According to DD-PBE0 + transition-state theory with r²SCAN prefactors, H interstitial in amorphous In-Si-O (In:Si = 14:1) (S4 (152-atom structural model)) (remark: a learned potential made the glass; the activation energy is too high, to judge by measurements on In-Ga-Zn oxides) has a log10 D (cm²/s) at 100 °C, q = +1 of -15.3, a log10 D (cm²/s) at 200 °C, q = +1 of -12.4, a log10 D (cm²/s) at 300 °C, q = +1 of -10.5 and a log10 D (cm²/s) at 400 °C, q = +1 of -9.2.
At the ωB97M-V//ωB97X-D3(BJ) level, the gas-phase ligand exchange ScCp2Cl + Al(CH3)3 → Sc(CH3)Cp2 + Al(CH3)2Cl (remark: not checked against measurements) shows a molar reaction enthalpy Δ$_{r}$H at T = 298 K of 61.0 kJ/mol, a molar Gibbs energy change on reaction at 100 °C and a pressure of 1 bar of 59.0 kJ/mol, a molar Gibbs energy change on reaction at 200 °C and a pressure of 1 bar of 58.3 kJ/mol, a molar Gibbs energy change on reaction at 300 °C and a pressure of 1 bar of 57.5 kJ/mol and a molar Gibbs energy change on reaction at 400 °C and a pressure of 1 bar of 56.7 kJ/mol.
According to r2SCAN, an O atom (bonded to 1 In and 2 Ga; 3.31 Å from the defect) at an O vacancy holding two H (charge 0; as two H on metals; the missing O was bonded to 1 In and 2 Ga; nearest metals Ga at 1.9 Å, Ga at 2.0 Å, In at 2.5 Å, In at 3.1 Å and In at 3.3 Å) in amorphous In-Ga mixed oxide with a molar In-to-Ga ratio of 2:1 (remark: such values missed their lab check; a learned potential made the glass) has a C_Q(¹⁷O) of 5.64 MHz and an EFG asymmetry parameter η of 0.66.
According to HSE06 on r²SCAN geometries, an In atom (bonded to 5 O and 1 H; to 6 O without the defect; 2.32 Å from the defect) at an O vacancy holding one H (charge +1; as H on metal; the missing O was bonded to 2 In, 1 Ga and 1 Zn; nearest metals Ga at 1.8 Å, Zn at 2.3 Å, In at 2.6 Å, In at 2.9 Å and In at 3.1 Å) in amorphous 3:1:1 indium-gallium-zinc oxide (remark: such values missed their lab check, which had only other elements; a learned potential made the glass) has a quadrupole coupling constant C_Q of ¹¹⁵In of -276 MHz.
At the ωB97M-V/C-PCM//B3LYP-D4 level, H$_{2}$O$_{2}$ + Sc(OH)$_{2}$(NHScF$_{2}$(H$_{2}$O))(H$_{2}$O) → ScF$_{2}$(OOH)(H$_{2}$O) + Sc(OH)$_{2}$(NH$_{2}$)(H$_{2}$O) in aqueous solution (in pure water, 1 M undissociated molecules, continuum solvation only) (remark: checked against only a few measurements) shows a reaction free energy at 25 °C of -62.2 kJ/mol.
At the HSE06 level, an N vacancy with added 2 H near the interface of Si2N2O on Si(001) (0.2 Å into the Si from interface 1) (remark: one site in one model; the passivant doesn't stay bonded at the defect) shows a total spin moment in charge state +1 of 0.00 μ_B.
At the HSE06 level, a N interstitial in monoclinic ZrO$_{2}$ (N↑ − N↓ equivalent to 1 μB at q = +4 and 0 μB at q = +3, higher-lying local minimum at q = +3) (remark: one charge is never the lowest (negative U); such values missed their lab check) shows an effective harmonic phonon energy of the q = +4 potential energy curve in the +4/+3 configuration coordinate diagram of 48 meV, a relaxation energy in charge state +3, from the equilibrium geometry of charge state +4 of 1.86 eV, a S (q = +3, from the q = +4 geometry) of 32, an effective harmonic phonon energy of the q = +3 potential energy curve in the +4/+3 configuration coordinate diagram of 55 meV and a FWHM at 0 K of the luminescence from electron capture by a centre of charge +4 of 0.74 eV.
According to rev-vdW-DF2, an ordered monolayer of the alcohol C12H26O (R-OH → RO* + H*, R = dodecyl, H* on a surface anion) on bare AlN(10-10) (remark: this kind of calculation missed its lab check) has a grafting density giving the lowest per-molecule energy (of 2.59, 3.24 and 4.32) of 3.24 molecules/nm².
According to r²SCAN+rVV10, the etch step (*O)SiF3 + HF(g) + NH3(g) → *OH + NH3(g) + SiF4(g) (HF breaking the last Si-O back bond, with NH3 as the proton's relay; once the site has reacted with 2 HF) on amorphous SiO$_{2}$ with an OH coverage of 4.1 nm⁻² (initial first coordination shell of one Si: F at 1.57, 1.57, 1.57 Å and O at 1.59 Å, in-plane cell area 1.45 nm²) (remark: one patch of a glass that a learned potential made; one site of one small amorphous model; the saddle covers only a later part of the step; the saddle may be that of another motion; the surface is metastable, as it has a lower form) has a Bader charge of the reacting Si atom in the activated complex of 3.40 e, a Bader charge of the reacting O atom in the activated complex of -1.45 e, a Bader charge of the reacting F atom in the activated complex of -0.85 e and a Bader charge of the reacting N atom in the activated complex of -1.11 e.
At the HSE06 ΔSCF on r²SCAN+rVV10 geometries level, a surface Zn atom (bonded to 5 O; 1.2 Å below the adsorbate-free surface's top heavy atom; one of 2 alike) beside intact adsorbed iPrOH on hydroxyl-covered wurtzite-type ZnO(0001) bearing 5.6 bridge-bonded OH groups per square nanometer (adsorbed at an areal density of 0.92/nm²) (remark: the slab has an unscreened polarization field; the slab's own field lowers the top's lines by roughly 0.2 eV against the substrate's; at best metastable, as a reacted form is lower; a bond of the surface opens) shows a ΔE$_{B}$(Zn 2p3/2) relative to the substrate line of 0.05 eV.
According to rev-vdW-DF2, SiH3N(CH3)2 adsorbed on Si-terminated tetragonal MoSi2(112) precovered with 5.6 I per nm² (1.24 nm² cell) (remark: the surface itself rearranges; the layer rearranges into a higher form than its reference, and a lower one may exist; the search may have missed a lower arrangement of the layer) has an adsorbate net charge from Bader charge analysis of -0.10 e, an adsorption-induced work function shift Δφ of -0.60 eV and a highest harmonic wavenumber of the adsorbate of 3080 cm-1.
According to HSE06-D3(BJ)//r²SCAN+rVV10, the reaction (O)2Ti(NMe2)2* + H2O → (O)2Ti(NMe2)(OH)* + HNMe2 (co-reactant's ligand exchange; following O-H* + Ti(NMe2)4 → O-Ti(NMe2)3* + HNMe2 and then O-H* + O-Ti(NMe2)3* → (O)2Ti(NMe2)2* + HNMe2; the grafted Ti is bonded to two O of the surface) on hydroxylated anatase TiO$_{2}$(001) (4.7 terminal OH nm⁻²) (surface supercell of 1.28 nm²) (remark: r2SCAN+rVV10 missed its lab check on barriers; other bonds change too; the starting fragment isn't quite the equation's) has an activation barrier relative to the adsorbed state of 0.86 eV.
At the PBE0-D3(BJ)//ωB97X-D3(BJ) level, the gas-phase ion-pair formation e⁻ + Ga(NH2)(NHtBu)2 → Ga(NHtBu)2⁺ + NH2⁻ + e⁻ (remark: not checked against measurements) shows a thermodynamic threshold (T = 0 K) of 8.88 eV.
According to rev-vdW-DF2//r²SCAN+rVV10, the reaction Cu* + NH3(g) → Cu(NH3)* at a top Cu atom (originally bonded to 3 Br) on CuBr(110) (1.78 nm² cell) (remark: not checked against measurements; the whole slab distorted, so it may not be the real surface) has a ligand uptake energy (negative = exothermic) of -0.82 eV.
At the HSE06 + transition-state theory with a kT/h prefactor level, a Ge dangling bond with two Ge and one Si back-bond near the SiO$_{2}$/Si$_{0.25}$Ge$_{0.75}$(001) interface, the Si$_{0.25}$Ge$_{0.75}$ relaxed (0.5 Å into the Si0.25Ge0.75 from interface 2, total charge -1, reaction: Ge-H + H in a bond of the channel → bare Ge + H2) (remark: one path at one site in one model; the bonds that change differ from those named; this method missed its lab check) shows a decadic logarithm of the forward rate constant in 1/s, corrected for zero-point energy, at 125 °C of -0.9 and a decadic logarithm of the forward rate constant in 1/s, corrected for zero-point energy, at 400 °C of 4.9.
According to r2SCAN, Cu at the Σ3 (112)[1$\bar{1}$0] symmetric tilt grain boundary of bcc W (Γ = 1/0.74 atoms/nm²) (remark: this method missed its lab check) has a lowest segregation energy, referenced to a substitutional site in bulk W (negative values favour segregation) of -0.45 eV.